Within HISS, the V_O defect in baddeleyite-type HfO₂ (oxygen site having 4 hafnium neighbours, mean distance 2.20 Å, excess of spin-up over spin-down worth 0 μB at charge 0 and 1 μB at charge -1) (remark: the host also self-traps holes; such values missed their lab check) is found to have a full width at half maximum of the emission band at 0 K for hole capture at charge -1 of 0.48 eV.
Within HISS, the Cl_Si defect in diamond cubic Si in #227 (net spin moment: 0 μB for charge +1, 1 μB for charge 0) (remark: the spin is unsure; may be a broken-symmetry spin state; such values missed their lab check) is found to have a full width at half maximum of the emission band at 0 K for hole capture at charge 0 of 0.10 eV.
The Si_Ga–V_N center in wurtzite GaN (net spin moment: 0 μB for charge +2, 1 μB for charge +1) was studied in DFT-r2SCAN (remark: the pair isn't bound at some charges; such values missed their lab check), where its full width at half maximum of the emission band at 0 K for hole capture at charge +1 equals 0.37 eV.
Within DFT-r2SCAN, a vacancy of O in alpha-quartz SiO2 in P3221 (net spin 1 μB at charge +1 and 0 μB at charge 0, in a metastable form at charge 0) (remark: one charge is never the lowest (negative U); such values missed their lab check) is found to have a photoluminescence linewidth at 0 K for recombination of a conduction-band electron with the defect in charge state +1 of 0.66 eV and a full width at half maximum of the emission band at 0 K for hole capture at charge 0 of 0.71 eV.
The V_Si defect in hafnon (HfSiO₄) (total magnetic moment 1 μB for q = -1 and 2 μB for q = -2, metastable configuration at q = -2) was studied in DFT-r2SCAN (remark: one charge is never the lowest (negative U); a lower electronic state was found; such values missed their lab check), where its full width at half maximum of the emission band at 0 K for hole capture at charge -2 equals 0.52 eV.
Interstitial Ta in 4H-SiC in P63mc (net spin 0 μB at charge +1 and 1 μB at charge 0) was studied in HISS (remark: a lower electronic state was found; such values missed their lab check), where its photoluminescence linewidth at 0 K for recombination of a conduction-band electron with the defect in charge state +1 equals 0.26 eV and its full width at half maximum of the emission band at 0 K for hole capture at charge 0 equals 0.31 eV.
Within DFT-HSE06, the Mn_Ge defect in α-Ge (net spin moment: 4 μB for charge -1, 5 μB for charge -2) (remark: such values missed their lab check) is found to have a photoluminescence linewidth at 0 K for recombination of a conduction-band electron with the defect in charge state -1 of 0.06 eV and a full width at half maximum of the emission band at 0 K for hole capture at charge -2 of 0.05 eV.
Within DFT-r2SCAN, the S_Si defect in zincblende Si₀.₅Ge₀.₅ (chemically ordered alloy, total spin moment of 1 μ_B in the +1 charge state and 0 μ_B in the 0 charge state) (remark: such values missed their lab check) is found to have a photoluminescence linewidth at 0 K for recombination of a conduction-band electron with the defect in charge state +1 of 0.06 eV and a full width at half maximum of the emission band at 0 K for hole capture at charge 0 of 0.06 eV.
Within DD-r²SCAN, the Siᵢ defect in β-Si₃N₄ (net spin moment: 0 μB for charge +2, 1 μB for charge +1) (remark: such values missed their lab check) is found to have a photoluminescence linewidth at 0 K for recombination of a conduction-band electron with the defect in charge state +2 of 0.48 eV and a full width at half maximum of the emission band at 0 K for hole capture at charge +1 of 0.44 eV.
Within DD-r²SCAN, the V_In defect in bixbyite In₂O₃ (indium site having 6 oxygen neighbours, mean distance 2.19 Å, excess of spin-up over spin-down worth 3 μB at charge +2 and 2 μB at charge +1) (remark: the same atoms are lower as another defect; the spin is unsure; such values missed their lab check) is found to have a photoluminescence linewidth at 0 K for recombination of a conduction-band electron with the defect in charge state +2 of 0.49 eV.
Within HISS, the C_O defect in beta-Ga₂O₃ in #12 (O site, CN = 3 (Ga), d_avg = 1.91 Å, M = 1 μB (q = +3), 0 μB (q = +2), metastable at q = +2) (remark: it has rearranged away from the named sites; one charge is never the lowest (negative U); the host also self-traps holes; such values missed their lab check) is found to have a full width at half maximum of the emission band at 0 K for hole capture at charge +2 of 0.55 eV.
Within HISS, the Gaᵢ defect in InGaZnO₄ in #10 (ordered cations, spin moment of 1 μB in the +2 charge state and 0 μB in the +1 charge state, with the +1 state in a metastable geometry) (remark: one charge is never the lowest (negative U); the same atoms are lower as another defect; such values missed their lab check) is found to have a full width at half maximum of the emission band at 0 K for hole capture at charge +1 of 0.57 eV.